Calculated properties

At the PBEsol ΔSCF on r2SCAN+rVV10 geometries level, a surface O atom (bonded to Si, and to C of the adsorbate; 0.2 Å below the adsorbate-free surface's top heavy atom) beside reacted acetone (inserted into a surface Si-O bond) on dehydrated amorphous SiO<sub>2</sub> surface exposing strained silicon atoms and bearing 1.4 free OH groups per square nanometer (adsorption density 0.69 nm⁻²) (remark: its lab check passed, but had no case like this; one small patch, and a learned potential made the glass; the surface is metastable, as it has a lower form; other products may be lower) shows an O 1s BE (vs. E<sub>vac</sub> of the adsorbate-free surface, one-point calibration to experiment) of 538.02 eV and an O 1s core-level shift with respect to the substrate line of -0.15 eV.